First-principles data

CdIn2SnO6 (R3), +3% uniaxial strain along [1-100] / r²SCAN+D3(BJ) / lowest zone-center optical phonon frequency (negative if imaginary): 105.0 cm⁻¹ / average high-frequency dielectric constant: 4.475 / direction-averaged n(0): 2.115
Al4P2AsSb (Pmm2), at 2 GPa / DFT (r2SCAN) / lowest zone-center optical phonon frequency (negative if imaginary): 74.29 cm⁻¹ / average lattice thermal conductivity at room temperature: 39.95 W/mK / isotropic average of the lattice thermal conductivity tensor at room temperature in the absence of isotopic disorder: 40.65 W/mK
ordered MoS$_{0.5}$Te$_{1.5}$ (P-3m1, No. 164), ε$_{biax}$ = -3% in the (0001) plane / BEEF-vdW / lowest zone-center optical phonon frequency (negative if imaginary): 13.18 cm⁻¹
Ir$_{2}$PdZn$_{3}$ (Cmmm, No. 65) / DFT (PBEsol) / lowest zone-center optical phonon frequency (negative if imaginary): 50.48 cm⁻¹
Sr2BN2I (R-3m) / BEEF-vdW / lowest zone-center optical phonon frequency (negative if imaginary): 47.97 cm⁻¹
InGa$_{3}$Sb$_{3}$As (Pmm2, No. 25), uniaxial [100] strain of +1.5%, laterally clamped / DFT (PBEsol) / lowest zone-center optical phonon frequency (negative if imaginary): 39.43 cm⁻¹
AlAs (Pa-3), on the lattice of GaAs / PET-MAD-S 1.6+D3(BJ) (machine-learned potential) / lowest zone-center optical phonon frequency (negative if imaginary): 94.91 cm⁻¹
SnPAsO$_{6}$ (P312, No. 149), in the unit cell of SnVAsO$_{6}$ / DFT (PBEsol) / lowest zone-center optical phonon frequency (negative if imaginary): 106.4 cm⁻¹
KLaTi$_{2}$O$_{6}$ (C2/m, No. 12), uniaxial [010] strain of +2%, laterally clamped / DFT (r2SCAN) / lowest zone-center optical phonon frequency (negative if imaginary): 31.25 cm⁻¹ / average high-frequency dielectric constant: 3.469 / direction-averaged n(0): 1.863
ordered PbMgSe$_{0.5}$S$_{0.5}$Te (Pm, monoclinic) / DFT (r2SCAN) / lowest zone-center optical phonon frequency (negative if imaginary): 37.97 cm⁻¹
MoCo2 (Immm), +1% biaxial strain in the (001) plane / DFT (PBEsol) / lowest zone-center optical phonon frequency (negative if imaginary): 142.8 cm⁻¹
Ga6N2P3As (P3m1), +2% biaxial strain in the (0001) plane / DFT (PBEsol) / lowest zone-center optical phonon frequency (negative if imaginary): 43.39 cm⁻¹
In$_{4}$NAs$_{3}$ (Amm2, No. 38) / DFT (r2SCAN) / lowest zone-center optical phonon frequency (negative if imaginary): 39.26 cm⁻¹
BaCd2O3 (P-3m1) / DFT (LDA) / lowest zone-center optical phonon frequency (negative if imaginary): 75.57 cm⁻¹
LaCr$_{2}$Si$_{2}$C (P4/mmm, No. 123), uniaxial [001] strain of +1%, laterally clamped / SevenNet-0 (machine-learned potential) / lowest zone-center optical phonon frequency (negative if imaginary): 100.8 cm⁻¹
Hf$_{3}$S$_{3}$Se$_{2}$Te (P3m1, No. 156), +2.25% equibiaxial strain in (0001), other strain components zero / rVV10 / lowest zone-center optical phonon frequency (negative if imaginary): 16.19 cm⁻¹
Ga5PAs2Sb2 (Imm2) / DFT (r2SCAN) / lowest zone-center optical phonon frequency (negative if imaginary): 50.90 cm⁻¹
Ti4ZnInC2 (P-6m2) / DFT (PBEsol) / lowest zone-center optical phonon frequency (negative if imaginary): 71.78 cm⁻¹
Cd$_{6}$SSe$_{5}$ (P3m1, No. 156) / DFT (PBEsol) / lowest zone-center optical phonon frequency (negative if imaginary): 21.61 cm⁻¹ / average lattice thermal conductivity at room temperature: 6.113 W/mK / 300 K lattice thermal conductivity (LTC) transverse to the c axis: 6.399 W/mK / isotropic average of the lattice thermal conductivity tensor at room temperature in the absence of isotopic disorder: 6.245 W/mK
Pb$_{4}$CdSTe$_{4}$ (R-3m, No. 166), uniaxial strain ∥ [1-100]: +2% / DFT (PBEsol) / lowest zone-center optical phonon frequency (negative if imaginary): 31.12 cm⁻¹
PbSe$_{2}$ (P4$_{2}$/mnm, No. 136) / DFT (r2SCAN) / lowest zone-center optical phonon frequency (negative if imaginary): -60.31 cm⁻¹
PdAg$_{5}$ (Cmmm, No. 65), ε$_{biax}$ = +0.8% in the (100) plane / EAM (force field) / lowest zone-center optical phonon frequency (negative if imaginary): 90.26 cm⁻¹
Rb2ZnGeSe4 (I-42m), -1% biaxial strain in the (100) plane / DFT (PBEsol) / lowest zone-center optical phonon frequency (negative if imaginary): 51.53 cm⁻¹ / average high-frequency dielectric constant: 5.784 / direction-averaged n(0): 2.405
NaGeO6I (P312) / hybrid DFT (HSE06) / lowest zone-center optical phonon frequency (negative if imaginary): 144.1 cm⁻¹
Pb$_{2}$Hg$_{4}$Se$_{3}$S$_{3}$ (P1, No. 1) / DFT (r2SCAN) / lowest zone-center optical phonon frequency (negative if imaginary): 14.97 cm⁻¹
Ru$_{2}$Pt$_{3}$ (R-3m, No. 166) / PET-OMat-S (machine-learned potential) / lowest zone-center optical phonon frequency (negative if imaginary): 48.31 cm⁻¹
CuIn (P63/mmc), -1.5% uniaxial strain along [1-100] / hybrid DFT (HSE06) (remark: doubtful: the k-mesh, or the interpolation on it, may be too coarse) / lowest zone-center optical phonon frequency (negative if imaginary): 98.98 cm⁻¹
BaCa$_{2}$Br$_{6}$ (P-31m, No. 162), uniaxial [0001] strain of +2.4%, laterally clamped / hybrid DFT (HSE06) / lowest zone-center optical phonon frequency (negative if imaginary): 32.39 cm⁻¹
Sc$_{4}$HfTiIn$_{6}$ (I4/mmm, No. 139), ε$_{biax}$ = +1.5% in the (001) plane / DFT (PBEsol) / lowest zone-center optical phonon frequency (negative if imaginary): 68.13 cm⁻¹
SnSeTe (P-3m1), +1.5% biaxial strain in the (0001) plane / DFT (LDA) (remark: doubtful: it relaxed to a cell whose proportions differ from the given one's by over 8%) / lowest zone-center optical phonon frequency (negative if imaginary): 37.35 cm⁻¹
CaFe$_{2}$I$_{6}$ (C2/m, No. 12), in the unit cell of PbFe$_{2}$I$_{6}$ / rVV10 (remark: doubtful: the cell isn't fully relaxed) / lowest zone-center optical phonon frequency (negative if imaginary): -142.0 cm⁻¹
Rb2CuAuC4 (Pmmm) / Hartree-Fock+SOC / lowest zone-center optical phonon frequency (negative if imaginary): 27.56 cm⁻¹